DFT results

| crystal | symmetry | method | result |
|---|---|---|---|
| triclinic C20H28N2O4 | P-1 | r2SCAN+rVV10 | nearest-neighbour H–N distance 1.04 Å; nearest-neighbour C–H distance 1.08 Å; nearest-neighbour C–O distance 1.26 Å; minimum C–C interatomic distance 1.34 Å |
| orthorhombic Sc2CoSi2 (scandium cobalt silicide) | Pbam | DFT-r2SCAN | nearest-neighbour Co–Si distance 2.36 Å; nearest-neighbour Sc–Si distance 2.68 Å |
| orthorhombic P2SY3 | Immm | DFT-r2SCAN | nearest-neighbour Y–P distance 2.79 Å; nearest-neighbour Y–S distance 2.81 Å |
| tetragonal La2Ir4GaP3 (lanthanum iridium gallium phosphide) | P-4m2 | DFT-r2SCAN | nearest-neighbour Ir–P distance 2.34 Å; nearest-neighbour Ir–Ga distance 2.46 Å; nearest-neighbour La–Ir distance 3.16 Å |
| monoclinic Zr2Se3 (zirconium selenide) | Cc | DFT-r2SCAN | nearest-neighbour Zr–Se distance 2.60 Å |
| monoclinic Ag2CuPdF6 (silver copper palladium fluoride) | P21/c | DFT-r2SCAN | nearest-neighbour Cu–F distance 1.92 Å; nearest-neighbour Pd–F distance 2.15 Å; nearest-neighbour Ag–F distance 2.38 Å |
| orthorhombic BiLa4NSe2 | Cmcm | r2SCAN+rVV10 | nearest-neighbour La–N distance 2.29 Å; nearest-neighbour La–Se distance 3.02 Å; nearest-neighbour La–Bi distance 3.37 Å |
| triclinic C14H16AlNS2 | P-1 | r2SCAN+rVV10 | nearest-neighbour H–C distance 1.08 Å; nearest-neighbour N–C distance 1.33 Å; minimum C–C interatomic distance 1.37 Å; nearest-neighbour C–S distance 1.71 Å; nearest-neighbour Al–C distance 1.98 Å |
| tetragonal AgCl2F2Rb2 | I4/mmm | DFT-r2SCAN | nearest-neighbour Ag–F distance 2.30 Å; nearest-neighbour Ag–Cl distance 2.48 Å; nearest-neighbour Rb–F distance 2.97 Å |
| orthorhombic SSb3Sc4 | Cmmm | DFT-r2SCAN | nearest-neighbour Sc–S distance 2.76 Å; nearest-neighbour Sc–Sb distance 2.86 Å |
| monoclinic K3Tl2AgBr6 (potassium thallium silver bromide) | C2/m | r2SCAN+rVV10 | nearest-neighbour Ag–Br distance 2.95 Å; nearest-neighbour K–Br distance 3.18 Å; nearest-neighbour Tl–Br distance 3.26 Å |
| tetragonal Y2Ni3AgSi4 (yttrium nickel silver silicide) | P-4m2 | DFT-r2SCAN | nearest-neighbour Ni–Si distance 2.27 Å; nearest-neighbour Ag–Si distance 2.46 Å; nearest-neighbour Y–Si distance 3.03 Å |
| MgNi6In6 | Immm | DFT-r2SCAN | minimum Ni–Ni interatomic distance 2.62 Å; nearest-neighbour Ni–In distance 2.65 Å; nearest-neighbour Mg–In distance 2.80 Å |
| tetragonal intermetallic MnPdPtZn | I-4m2 | DFT-r2SCAN | nearest-neighbour Mn–Pd distance 2.68 Å; nearest-neighbour Mn–Pt distance 2.68 Å; nearest-neighbour Pd–Zn distance 2.68 Å |
| monoclinic intermetallic Ca3Pt2Ga4 | C2/m | DFT-r2SCAN | nearest-neighbour Pt–Ga distance 2.49 Å; nearest-neighbour Ca–Pt distance 3.09 Å; nearest-neighbour Ca–Ga distance 3.10 Å |
| RbLiU2Se4 | Cmcm | r2SCAN+rVV10 | nearest-neighbour Li–Se distance 2.49 Å; nearest-neighbour U–Se distance 2.92 Å; nearest-neighbour Rb–Se distance 3.37 Å |
| La2ZnIn3 | Fmmm | DFT-r2SCAN | nearest-neighbour Zn–In distance 2.71 Å; nearest-neighbour La–In distance 3.41 Å |
| rhombohedral SrZrSb2 (strontium zirconium antimonide) | R3m | r2SCAN+rVV10 | nearest-neighbour Zr–Sb distance 2.93 Å; nearest-neighbour Sr–Sb distance 3.28 Å |
| monoclinic Sr2CaMgSe4 (strontium calcium magnesium selenide) | P2/m | r2SCAN+rVV10 | nearest-neighbour Mg–Se distance 2.86 Å; nearest-neighbour Ca–Se distance 2.93 Å; nearest-neighbour Sr–Se distance 3.04 Å |
| orthorhombic MoFeB (molybdenum iron boride) | Pnma | DFT-r2SCAN | nearest-neighbour Fe–B distance 2.13 Å; nearest-neighbour Mo–B distance 2.34 Å |
| rhombohedral Cr3O24S6Zn | R3 | r2SCAN+U | nearest-neighbour S–O distance 1.45 Å; nearest-neighbour Cr–O distance 1.93 Å; nearest-neighbour Zn–O distance 2.05 Å |
| monoclinic Cl4I2ReTl2 | C2/m | r2SCAN+rVV10 | nearest-neighbour Re–Cl distance 2.36 Å; nearest-neighbour Re–I distance 2.73 Å; nearest-neighbour Tl–Cl distance 3.33 Å |
| tetragonal intermetallic MgZr2Pt2 | P4/mbm | DFT-r2SCAN | nearest-neighbour Zr–Pt distance 2.73 Å; nearest-neighbour Mg–Pt distance 2.96 Å |
| orthorhombic intermetallic LaYGa3 | Cmcm | DFT-r2SCAN | minimum Ga–Ga interatomic distance 2.45 Å; nearest-neighbour Y–Ga distance 3.05 Å; nearest-neighbour La–Ga distance 3.28 Å |